DFT results

Calculations on a neutral Ti vacancy defect (site 2 of 3) in tetragonal ordered Ti<sub>3</sub>In<sub>0.5</sub>Al<sub>0.5</sub>C [P4/mmm] (30-atom cell, from the pure elements) with SevenNet-0 (machine-learned potential) yield a defect formation enthalpy ΔH<sub>f</sub> of 2.59 eV.

With r²SCAN+D3(BJ), we obtain for a neutral Hg vacancy defect (site 8 of 8) in trigonal ordered HgS<sub>0.375</sub>Se<sub>0.375</sub>Te<sub>0.25</sub> [P3m1] (48-atom cell, from the pure elements) (remark: doubtful: it includes the strain energy of another functional's geometry) a defect formation enthalpy ΔH<sub>f</sub> of 1.49 eV.

Calculations on a neutral N vacancy defect (next to 4 In) in trigonal GaIn<sub>3</sub>N<sub>3</sub>As [P3m1] (32-atom cell, from the pure elements) with PET-OMat-S (machine-learned potential) yield a defect formation enthalpy ΔH<sub>f</sub> of 0.18 eV.

With DFT-LDA, we obtain for neutral Ga on the Al site in orthorhombic AlGa<sub>2</sub>As<sub>3</sub> [Imm2] (30-atom cell, from the pure elements) (remark: doubtful: it includes the strain energy of another functional's geometry) a defect formation enthalpy ΔH<sub>f</sub> of 0.29 eV.

Calculations on neutral Sn on the Ge site (site 5 of 6) in monoclinic SnSi<sub>5</sub>Ge<sub>6</sub> [Cm] (36-atom cell, from the pure elements) with WC (remark: doubtful: it includes the strain energy of another functional's geometry) yield a defect formation enthalpy ΔH<sub>f</sub> of 0.38 eV.

Calculations on a neutral W vacancy defect in 2H-WS<sub>2</sub> (24-atom cell, S-rich) with PET-OMat-S (machine-learned potential) (remark: doubtful: it includes the strain energy of another functional's geometry) yield a defect formation enthalpy ΔH<sub>f</sub> of 3.65 eV.

With PET-MAD-S 1.6 (machine-learned potential), we obtain for neutral interstitial C in epsilon-W<sub>2</sub>C (27-atom cell, C-rich) a defect formation enthalpy ΔH<sub>f</sub> of 1.19 eV.

With r2SCAN meta-GGA, we obtain for a neutral P vacancy (site 2 of 2) in Al4P3As [P-4m2] (under +1.5% of biaxial strain in the (001) plane, 32-atom cell, from the pure elements) (remark: doubtful: it includes the strain energy of another functional's geometry) a defect formation enthalpy ΔH<sub>f</sub> of 4.81 eV.

Calculations on neutral O in an interstitial position in monoclinic ordered In<sub>0.5</sub>Ga<sub>0.5</sub>Te [P2/m] (24-atom cell, from the pure elements) with DFT (PBE) yield a defect formation enthalpy ΔH<sub>f</sub> of -1.09 eV.

Calculations on neutral W on the Nb site in trigonal MoWNb [P3m1] (27-atom cell, from the pure elements) with r²SCAN+D3(BJ)-ATM (remark: doubtful: it includes the strain energy of another functional's geometry) yield a defect formation enthalpy ΔH<sub>f</sub> of 0.17 eV.

Calculations on a neutral Cd vacancy defect (site 3 of 4) in trigonal ordered CdS<sub>0.25</sub>Se<sub>0.75</sub> [P3m1] (32-atom cell, from the pure elements) with DFT (PBEsol) yield a defect formation enthalpy ΔH<sub>f</sub> of 3.20 eV.

With PET-OMat-S (machine-learned potential), we obtain for neutral N on the Si site in β-Si<sub>3</sub>N<sub>4</sub> (28-atom cell, N-rich) a defect formation enthalpy ΔH<sub>f</sub> of 7.03 eV.

With DFT (PBE), we obtain for a neutral B vacancy defect (4-fold site) in trigonal B<sub>2</sub>NP [P3m1] (36-atom cell, from the pure elements) (remark: doubtful: it includes the strain energy of another functional's geometry) a defect formation enthalpy ΔH<sub>f</sub> of 0.49 eV.

Calculations on a neutral Al-on-Sb antisite in AlSb [P3m1] (under +0.8% of biaxial strain in the (0001) plane, 36-atom cell, Al-rich) with DFT (PBEsol) (remark: doubtful) yield a defect formation enthalpy ΔH<sub>f</sub> of 2.22 eV.

With Tersoff (force field), we obtain for a neutral lattice vacancy in diamond-cubic Ge (32-atom cell, from the pure elements) a defect formation enthalpy ΔH<sub>f</sub> of 3.60 eV. When Ge (diamond cubic, Fd-3m) is measured, the vacancy formation energy is 2 eV (approximate, charged vacancies, quenching).

With MACE-MPA-0 (machine-learned potential), we obtain for a neutral B vacancy (site 2 of 4) in WFe2B3 [Amm2] (36-atom cell, from the pure elements) a defect formation enthalpy ΔH<sub>f</sub> of 0.85 eV.

Calculations on a neutral Cs vacancy defect in rhombohedral ordered CsCl<sub>0.5</sub>I<sub>0.5</sub> [R-3m] (28-atom cell, from the pure elements) with MACE-MPA-0 (machine-learned potential) yield a defect formation enthalpy ΔH<sub>f</sub> of 2.20 eV.

With PET-MAD-S 1.6 (machine-learned potential), we obtain for a neutral Ta vacancy defect in trigonal MoTaS<sub>3</sub>Se [P3m1] (24-atom cell, from the pure elements) (remark: doubtful: it includes the strain energy of another functional's geometry) a defect formation enthalpy ΔH<sub>f</sub> of 5.51 eV.

With r2SCAN meta-GGA, we obtain for neutral P on the In site in trigonal ordered In<sub>0.5</sub>Ga<sub>0.5</sub>P<sub>0.5</sub>Sb<sub>0.5</sub> [P3m1] (under -2.4% of biaxial strain in the (0001) plane (on the ordered crystal's own axes), 36-atom cell, from the pure elements) (remark: doubtful: it includes the strain energy of another functional's geometry) a defect formation enthalpy ΔH<sub>f</sub> of 2.52 eV.

Calculations on a neutral Si vacancy (site 2 of 5) in GeSi5 [Cmc21] (36-atom cell, Ge-rich) with DFT (PBEsol) (remark: doubtful: it includes the strain energy of another functional's geometry) yield a defect formation enthalpy ΔH<sub>f</sub> of 3.58 eV.

With PW91, we obtain for a neutral H interstitial in Ni [R-3m] (under +1.6% of biaxial strain in the (111) plane, 27-atom cell, from the pure elements) (remark: doubtful: it includes the strain energy of another functional's geometry) a defect formation enthalpy ΔH<sub>f</sub> of 0.03 eV.

Calculations on a neutral Fe vacancy defect in rhombohedral Ni<sub>3</sub>Fe<sub>2</sub> [R-3m] (35-atom cell, Ni-rich) with MACE-MPA-0 (machine-learned potential) yield a defect formation enthalpy ΔH<sub>f</sub> of 1.55 eV.

Calculations on a neutral Se vacancy defect in rock-salt PbSe (32-atom cell, Se-rich) with DFT (PBE) yield a defect formation enthalpy ΔH<sub>f</sub> of 2.17 eV.

With DFT-LDA, we obtain for a neutral Hf vacancy defect in tetragonal HfO<sub>2</sub> (under +2.25% of biaxial strain in the (001) plane, 24-atom cell, Hf-rich) a defect formation enthalpy ΔH<sub>f</sub> of 17.33 eV.

Calculations on a neutral Ga vacancy defect (site 2 of 3) in rhombohedral Ga<sub>5</sub>InN<sub>6</sub> [R3] (24-atom cell, from the pure elements) with MACE-MPA-0 (machine-learned potential) yield a defect formation enthalpy ΔH<sub>f</sub> of 6.88 eV.

Calculations on a neutral Be-on-P antisite (site 3 of 3) in Li3AgBe4P4 [I4mm] (24-atom cell, from the pure elements) with MACE-MPA-0 (machine-learned potential) yield a defect formation enthalpy ΔH<sub>f</sub> of 2.02 eV.

Calculations on a neutral O vacancy defect (4-fold site) in tetragonal ordered SrHf<sub>0.5</sub>Ti<sub>0.5</sub>O<sub>3</sub> [I4/m] (30-atom cell, from the pure elements) with MACE-MPA-0 (machine-learned potential) yield a defect formation enthalpy ΔH<sub>f</sub> of 5.88 eV.

With PET-OMat-S (machine-learned potential), we obtain for a neutral In vacancy defect in CuAl2-type In<sub>2</sub>Ag (24-atom cell, Ag-rich) a defect formation enthalpy ΔH<sub>f</sub> of 0.41 eV.

With DFT (PBEsol), we obtain for neutral O in an interstitial position in cubic Rb<sub>2</sub>SbCl<sub>6</sub> [Fm-3m] (36-atom cell, from the pure elements) a defect formation enthalpy ΔH<sub>f</sub> of 0.20 eV.

With rev-vdW-DF2, we obtain for a neutral vanadium vacancy defect in hexagonal VMoS<sub>2</sub>Se<sub>2</sub> [P-6m2] (24-atom cell, from the pure elements) a defect formation enthalpy ΔH<sub>f</sub> of 3.47 eV.

Calculations on neutral Cd on the Te site in orthorhombic ordered Mg<sub>0.5</sub>Cd<sub>0.5</sub>Se<sub>0.75</sub>Te<sub>0.25</sub> [Pmm2] (32-atom cell, from the pure elements) with DFT (PBE) yield a defect formation enthalpy ΔH<sub>f</sub> of 2.81 eV.

Calculations on neutral H in an interstitial position in hexagonal ordered W<sub>0.75</sub>Mo<sub>0.25</sub>S<sub>2</sub> [P-6m2] (48-atom cell, from the pure elements) with DFT (PBE) (remark: doubtful: it includes the strain energy of another functional's geometry) yield a defect formation enthalpy ΔH<sub>f</sub> of 1.84 eV.